Simulation summary

Task: estimate the r²SCAN+rVV10 result for rutile-structured MgF2(100) covered by V(110) (remark: this method failed a lab check: a work of adhesion's change between two substrates).
Answer: reversible work per unit area to separate the interface into two free surfaces 0.84 J/m², interfacial work of adhesion (bounded above by 2γ of the metal) 0.84 J/m² and angle of contact 135 °

Q: What does r²SCAN+rVV10 give for tetragonal CaMoO4(112) covered by cubic NiAl(110) (remark: this method failed a lab check: work of separation)?
A: The work per unit area to separate the interface into two free surfaces is 0.66 J/m².

Q: What does r²SCAN+rVV10 give for rhombohedral RbDyO2(10-14) covered by 3C-Ag(111) (remark: this method failed a lab check: work of separation)?
A: The work per unit area to separate the interface into two free surfaces is 0.66 J/m².

Task: estimate the r²SCAN+rVV10 result for monoclinic LuNbO4(010) covered by tetragonal TeO2(110).
Answer: work per unit area to separate the interface into two free surfaces 0.74 J/m², shortest interfacial contact distance 2.03 Å and interface dipole -1.45 eV

Q: What does r²SCAN+rVV10 give for P4/nmm Ta2Se(001) on Fm-3m PbS(100) (remark: this method failed a lab check: work of separation)?
A: The work per unit area to separate the interface into two free surfaces is 0.43 J/m².

Task: estimate the r²SCAN+rVV10 result for tetragonal ZrSiSe(001) covered by C49 ZrSi2(010).
Answer: work per unit area to separate the interface into two free surfaces 2.35 J/m², shortest interfacial contact distance 2.79 Å and contact potential Vc -1.46 eV

Q: What does r²SCAN+rVV10 give for B-ended aluminium diboride-structured HfB2(0001) covered by TiN(001)?
A: The reversible work per unit area to separate the interface into two free surfaces is 2.82 J/m², the interfacial work of adhesion (bounded above by 2γ of the metal) is 2.82 J/m², the angle of contact is 54 ° and the interfacial separation is 2.33 Å.

Task: estimate the r²SCAN+rVV10 result for rhombohedral BaGeF6(01-12) covered by cubic CdSe(110).
Answer: work per unit area to separate the interface into two free surfaces 0.31 J/m², shortest interfacial contact distance 2.32 Å and interface dipole 0.42 eV

Q: What does r²SCAN+rVV10 give for R-3m Sb2Te3(0001) on P-3m1 HfS2(0001)?
A: The work per unit area to separate the interface into two free surfaces is 0.26 J/m², the shortest interfacial contact distance is 3.58 Å and the interface dipole is -0.57 eV.

Q: What does r²SCAN+rVV10 give for I41/amd WB(001) on R-3m LiRhO2(0001) (remark: this method failed a lab check: work of separation)?
A: The work per unit area to separate the interface into two free surfaces is 0.75 J/m².

Q: What does r²SCAN+rVV10 give for TiO2(001) (anatase type) covered by Cd(0001) (remark: this method failed a lab check: a work of adhesion's change between two substrates)?
A: The reversible work per unit area to separate the interface into two free surfaces is 0.60 J/m², the interfacial work of adhesion (bounded above by 2γ of the metal) is 0.60 J/m² and the angle of contact is 72 °.

Q: What does r²SCAN+rVV10 give for R-3m KSmS2(10-14) on P-4m2 Si3Ge(210) [diamond structure (310)]?
A: The work per unit area to separate the interface into two free surfaces is 0.71 J/m², the shortest interfacial contact distance is 2.24 Å and the interface dipole is -1.14 eV.